Mn5Pt [Cmmm] by mTASK -> mean density of states in a window of roughly ±0.4 eV centred on EF 0.500 states/eV per atom, maximum local spin moment 3.964 μ_B
W3TaS6Te2 [Imm2] by r2SCAN+D3(BJ) -> mean density of states in a window of roughly ±0.4 eV centred on EF 0.293 states/eV per atom
U4B3C5 [Pmm2], +2.4% uniaxial strain along [100] by rVV10+SOC -> mean density of states in a window of roughly ±0.4 eV centred on EF 1.394 states/eV per atom
ZrMoSi [Pnma], +1% biaxial strain in the (100) plane by DFT (PBEsol) -> mean density of states in a window of roughly ±0.4 eV centred on EF 0.481 states/eV per atom, total energy per atom referenced to zero strain 3.196 meV/atom, average of the two in-plane principal stresses (tension taken as positive) 3.136 GPa
Au5In2 [Cccm] by DFT-LDA -> mean density of states in a window of roughly ±0.4 eV centred on EF 0.323 states/eV per atom
VMoB2 [Cc] by r2SCAN+rVV10 -> mean density of states in a window of roughly ±0.4 eV centred on EF 0.432 states/eV per atom
CaFeNiSi2 [C2] by OFR2 -> mean density of states in a window of roughly ±0.4 eV centred on EF 0.586 states/eV per atom
W7Co6 [R-3m] by SOGGA -> mean density of states in a window of roughly ±0.4 eV centred on EF 0.905 states/eV per atom
Sc6Ru4FeCo [P4/mmm], +3% uniaxial strain along [100] by AM05 -> mean density of states in a window of roughly ±0.4 eV centred on EF 0.915 states/eV per atom, spin polarization near the Fermi level -20.95 %, maximum local spin moment 1.739 μ_B
TiSn3S5Te3 [P3m1] by DFT-LDA -> mean density of states in a window of roughly ±0.4 eV centred on EF 0.379 states/eV per atom
MnIr4CuCd2 [P4/mmm] by GAM -> mean density of states in a window of roughly ±0.4 eV centred on EF 1.178 states/eV per atom, spin polarization near the Fermi level -16.08 %, maximum local spin moment 3.893 μ_B
YSc2Hf3C5N [P1] by WC -> mean density of states in a window of roughly ±0.4 eV centred on EF 0.384 states/eV per atom
Fe3Pt2Pd [P4/mmm], spins up-up-down by HSE06 hybrid DFT -> mean density of states in a window of roughly ±0.4 eV centred on EF 0.337 states/eV per atom, spin polarization near the Fermi level -4.85 %, maximum local spin moment 3.497 μ_B, energy relative to the FM-initialized state 157.8 meV per Fe atom
Zr5Se6Te4 [P-3m1], +1% biaxial strain in the (0001) plane, other dimensions held by rVV10 -> mean density of states in a window of roughly ±0.4 eV centred on EF 0.303 states/eV per atom, total energy per atom referenced to zero strain 1.894 meV/atom, average of the two in-plane principal stresses (tension taken as positive) 1.009 GPa
Rh6CoNiAl8 [I4/mmm], +3% biaxial strain in the (001) plane, other dimensions held by AM05 -> mean density of states in a window of roughly ±0.4 eV centred on EF 0.413 states/eV per atom
Nb3SnS5Se3 [P3m1], at 2 GPa by rev-vdW-DF2 -> mean density of states in a window of roughly ±0.4 eV centred on EF 0.497 states/eV per atom